LDA gives Mn2PCl [P3m1] (no spin) a D(E) averaged from about 0.2 eV below to about 0.2 eV above E$_F$ of 0.956 states/eV per atom and an avg. Fermi velocity v$_F$ of 1.914 10⁵ m/s.
PBEsol predicts that Hf$_2$TaS$_3$Se$_3$ [P3m1, No. 156] (-3.6% biaxial strain in the (0001) plane) has a D(E) averaged from about 0.2 eV below to about 0.2 eV above E$_F$ of 0.313 states/eV per atom.
PBEsol gives SnIn$_2$Se$_4$ [I$\bar{4}$m2, No. 119] (on the lattice of SnAs2Se4) (remark: doubtful) a D(E) averaged from about 0.2 eV below to about 0.2 eV above E$_F$ of 0.247 states/eV per atom.
WC predicts that FeCoB2 [Amm2] has a D(E) averaged from about 0.2 eV below to about 0.2 eV above E$_F$ of 0.637 states/eV per atom, an avg. Fermi velocity v$_F$ of 2.048 10⁵ m/s, a spin polarisation in the vicinity of the Fermi level of -30.22 % and a maximum spin magnetic moment on a single atom of 0.943 μ_B.
PBEsol predicts that SnGe$_9$ [R3m, No. 160] (remark: doubtful: the k-mesh, or the interpolation on it, may be too coarse) has a D(E) averaged from about 0.2 eV below to about 0.2 eV above E$_F$ of 0.043 states/eV per atom.
PBEsol gives TaNb$_3$C$_4$ [Cmmm, No. 65] a D(E) averaged from about 0.2 eV below to about 0.2 eV above E$_F$ of 0.346 states/eV per atom.
PBEsol gives a sheet of ZrVSe2Te2 a D(E) averaged from about 0.2 eV below to about 0.2 eV above E$_F$ of 0.562 states/eV per atom, a spin polarisation in the vicinity of the Fermi level of 60.44 % and a maximum spin magnetic moment on a single atom of 1.287 μ_B.
WC predicts that Nb4CN2 [I4/mmm] has a D(E) averaged from about 0.2 eV below to about 0.2 eV above E$_F$ of 0.472 states/eV per atom.
r²SCAN gives LiOsPb2O6 [Fm-3m] a D(E) averaged from about 0.2 eV below to about 0.2 eV above E$_F$ of 0.313 states/eV per atom.
PBE predicts that CoAs [Pnma, No. 62] (+3% biaxial strain in the (001) plane, other dimensions held) has a D(E) averaged from about 0.2 eV below to about 0.2 eV above E$_F$ of 0.592 states/eV per atom, a spin polarisation in the vicinity of the Fermi level of 15.70 %, a maximum spin magnetic moment on a single atom of 0.278 μ_B and a mean in-plane normal stress in the tension-positive convention of 9.697 GPa.
PBEsol gives RhNi [R$\bar{3}$m, No. 166] a D(E) averaged from about 0.2 eV below to about 0.2 eV above E$_F$ of 1.752 states/eV per atom, an avg. Fermi velocity v$_F$ of 3.162 10⁵ m/s, a spin polarisation in the vicinity of the Fermi level of -20.29 % and a maximum spin magnetic moment on a single atom of 0.704 μ_B.
r²SCAN predicts that Ta$_2$Nb$_3$N$_5$ [R$\bar{3}$m, No. 166] has a D(E) averaged from about 0.2 eV below to about 0.2 eV above E$_F$ of 0.454 states/eV per atom.
MS2 gives NbTaTi$_2$Si$_4$ [Pmmm, No. 47] a D(E) averaged from about 0.2 eV below to about 0.2 eV above E$_F$ of 0.417 states/eV per atom.
LDA predicts that NbTaN2 [P-3m1] (on the lattice of HfTaN2) has a D(E) averaged from about 0.2 eV below to about 0.2 eV above E$_F$ of 0.352 states/eV per atom and an avg. Fermi velocity v$_F$ of 3.951 10⁵ m/s.
revTPSS gives CrBC [R-3m] a D(E) averaged from about 0.2 eV below to about 0.2 eV above E$_F$ of 0.656 states/eV per atom.
PBEsol gives HfNbC$_2$ [P4/mmm, No. 123] a D(E) averaged from about 0.2 eV below to about 0.2 eV above E$_F$ of 0.298 states/eV per atom, an avg. Fermi velocity v$_F$ of 7.084 10⁵ m/s, a Drude ħω_p (rms average over x, y and z) of 6.074 eV, a Drude plasma frequency for light polarized in the basal plane of 5.865 eV, an ω$_p$ ∥ c of 6.472 eV and a directionally averaged resistivity–mean free path product of 10.02 10⁻¹⁶ Ω m².